Simulation summary

bare rutile-phase SnO$_2$(110) slab, ligand transfer O* + Htfac → O-H* + tfac* (tfac = trifluoroacetylacetonate), which hands tfac to a top Sn atom (originally bonded to 5 O), surface area of 1.29 nm² per cell; r²SCAN+rVV10 (remark: sensitive to the slab's thickness); O-Sn distance of the newly formed bond in the product: 2.09 angstrom; H-O distance of the newly formed bond in the product: 0.97 angstrom